Simulation summary

Task: estimate the r²SCAN result for CaN36Na9Zr24 [P2/m, no. 10].
Answer: bulk modulus K 133 GPa

Task: estimate the r2SCAN+rVV10 result for Al6Au2Ti3Zn [P4/mmm, no. 123].
Answer: bulk modulus K 132 GPa

Q: What does r²SCAN give for GaAlSb2 [I-42d]?
A: The bulk modulus K is 55 GPa.

Task: estimate the r2SCAN+rVV10 result for I5In7Te8 [P1, no. 1].
Answer: bulk modulus K 17 GPa

Task: estimate the r²SCAN result for InMn2N [Cmcm, no. 63].
Answer: bulk modulus K 64 GPa

Q: What does r²SCAN give for Al18AuBa5Pt [Cm, no. 8]?
A: The bulk modulus K is 60 GPa.

Task: estimate the r²SCAN result for Ag8Ba2Cd6Pd3 [R-3m, no. 166].
Answer: bulk modulus K 69 GPa

Task: estimate the r2SCAN+rVV10 result for As2HgIn [P-4m2, no. 115].
Answer: bulk modulus K 56 GPa

Q: What does r²SCAN give for Li2Cu2Al [R-3m]?
A: The bulk modulus K is 65 GPa.

Task: estimate the r2SCAN+rVV10 result for AlGaIn2P4 [I-4, no. 82].
Answer: bulk modulus K 80 GPa

Task: estimate the r²SCAN result for Hf7Li8N12 [C2/m, no. 12].
Answer: bulk modulus K 162 GPa

Task: estimate the r²SCAN result for GePtTb [Pnma, no. 62].
Answer: bulk modulus K 132 GPa

Q: What does r2SCAN+rVV10 give for In4N9W6 [P-62m, no. 189]?
A: The bulk modulus K is 127 GPa.

Task: estimate the r2SCAN+U result for Ba2CaCrO6 [Fm-3m, no. 225].
Answer: bulk modulus K 125 GPa

Q: What does r²SCAN give for Ba6OS15Ti5 [C222_1, no. 20]?
A: The bulk modulus K is 51 GPa.

Q: What does PBEsol give for Cs2CuRbS4TeW [P2_1/m, no. 11]?
A: The bulk modulus K is 12 GPa.